formula	space group	case	theory	result
MnNiO₄Zn	Imma	-	r2SCAN+U	modulus of rigidity 72 GPa; Young's modulus of elasticity 192 GPa
MgN₅Ti₄	Immm	-	r²SCAN	electrical resistivity due to phonon scattering at room temperature in the direction of highest conductivity (r²SCAN plus any spin-orbit coupling correction) 27.77 micro-ohm cm
Na5AsSe4Br2	Amm2	-	r2SCAN with independent particles and HSE06's gap, at long wavelengths	static birefringence Δn (IPA) 0.058; static refractive index in the independent-particle approximation 1.99
CGaSc₂ MAX phase	-	-	r²SCAN	magnetization M 0.00 μB/atom
AgCdGaTe3	Cm	(010) surface	r2SCAN+rVV10	specific surface energy 0.35 J m⁻²
LaTl2Bi2	Cmcm	-	Meep, on r2SCAN+rVV10	248 nm extinction ratio as a wire-grid polarizer 22.1 dB; optical transmission through the wire-grid polarizer (WGP) at 248 nm 49 %
GeHfRh	Pnma	-	the Boltzmann equation for a metal (r2SCAN, scaled by Ziman's formula, with PBEsol's spin-orbit correction)	phonon contribution to the resistivity at 77 K from Ziman's formula with the r2SCAN functional and any spin-orbit coupling (SOC) correction 19.35 micro-ohm cm
ordered ZnGe₀.₅Si₀.₅N₂	Pmn2₁	-	r²SCAN	cell volume per atom 10.8 A^3/atom
B₂BeC₂	Pmmn	(010) surface plane	r²SCAN	specific surface energy 1.02 J m⁻²
Ni₄P₂Zr	P4₂/mnm	-	linear response in r2SCAN	electron-phonon coupling constant λ 0.43
ordered Ga₀.₇₅Al₀.₂₅P	I4̄2m	-	G0W0 from r2SCAN (with r2SCAN's spin-orbit coupling added)	theoretical direct bandgap Eg,dir (G0W0 with SOC) 2.47 eV; lowest direct bandgap relative to the fundamental bandgap (one-shot GW with spin-orbit interaction) 0.02 eV
terbium manganite	Pnma	-	r²SCAN	modulus of rigidity 81 GPa; Young's modulus of elasticity 209 GPa
ordered Pd₃Ga₀.₅Al₀.₅	P4/mmm	-	r²SCAN	cell volume per atom 14.6 A^3/atom
FeNi₂O₄	Fd3̄m	-	r²SCAN	spectral width of the transparent region above the lowest plasmon frequency 0.41 eV; width of the energy window where the principal components of Re ε differ in sign 0.00 eV; chroma C* 9; L* 61; red–green coordinate a* -1; yellowness (b*) -8
Au₃Pd₄	Immm	(015) surface plane	r²SCAN	specific surface energy 1.37 J m⁻²
Ca₂Pd₃	R3̄m	spin-orbit: if heavy	isotropic Eliashberg theory in r2SCAN	superconducting critical temperature Tc from the isotropic Eliashberg equations 0.0 K